When Ba(N3)2 (P21/m) is measured, the static permittivity is 7.7. Ba(N₃)₂ [C2/m] was studied in DFT (r2SCAN), where its static k value equals 7.
Within r²SCAN+rVV10, antiperovskite K₃OI is found to have a calculated direct gap Eg^dir of 1.58 eV.
scheelite-type YVO₄ was studied in DFT (r2SCAN), where its −ΔE_rxn with H2O(s) equals 0.00 eV per molecule.
NaCaIBr2 [Cmcm] (carriers: both) was studied in a calculation of masses (PBEsol's bands fitted to HSE06's, with spin-orbit coupling only for holes), where its me* (HSE06, lightest direction) equals 0.28 m₀, its largest principal electron effective mass (HSE06) equals 0.36 m₀, its density of states effective mass for electrons mde with the HSE06 hybrid functional equals 0.33 m₀, its assured electron DOS mass mde calculated with the HSE06 hybrid functional equals 0.33 m₀, its n-type Fermi surface complexity factor Nv*K* from HSE06 equals 1.0 and its assured HSE06 conduction-band complexity factor equals 1.0.
Au₃TlGe (gold thallium germanide) [P4mm] was studied in DFT-PBE, where its theoretical density equals 12.41 g cm⁻³, its decomposition energy (negative if stable) equals -4 meV atom⁻¹, its E_coh per atom equals 2.99 eV/atom and its DOS at the Fermi level equals 0.30 per eV per atom.
LiTh2Ru3 [R-3m] was studied in DFT (r2SCAN), where its V/N equals 18 Å³/atom.
CsLi(N₃)₂ [Cmcm] was studied in hybrid DFT (HSE06), where its calculated direct gap Eg^dir equals 5.07 eV.
Within DFT-PBEsol, LiZr2RhIn2 [P4/mmm] is found to have a magnetic moment per atom of 0.0 μ_B/atom.
Within DFT (r2SCAN), TlCa₂AsTe₄ [Cm] is found to have a magnetic moment per atom of 0.0 μ_B/atom.
Within r²SCAN+rVV10, K₃YBi₂ intermetallic [P6₃mc] is found to have an enthalpy of formation of -0.6 eV/atom.
TlCaI₃ (thallium calcium iodide) [R-3] was studied in hybrid DFT (HSE06), where its calculated direct gap Eg^dir equals 4.13 eV and its calculated SOC-corrected band gap equals 3.72 eV.
La2Th [P-3m1] was studied in isotropic Eliashberg theory in PBEsol, where its superconducting Tc within the isotropic approximation to Eliashberg theory equals 10.5 K.
Within r²SCAN with spin-orbit coupling, beta-Ta₂H is found to have a r2SCAN mean spin splitting at EF of 48 meV.
Within r²SCAN+rVV10, K₂CdSn intermetallic [Cmcm] is found to have a theoretical density of 3.49 g cm⁻³, a decomposition energy (negative if stable) of -42 meV atom⁻¹ and an E_coh per atom of 1.94 eV/atom.
Within DFT (r2SCAN), Hg₈Sb₃O₄F₁₅ [P-1] is found to have a magnetic moment per atom of 0.0 μ_B/atom.
Within anisotropic Eliashberg theory in PBEsol, Ba₅Ga₅Bi intermetallic [P-6m2] is found to have an anisotropic Eliashberg Tc of 0.0 K.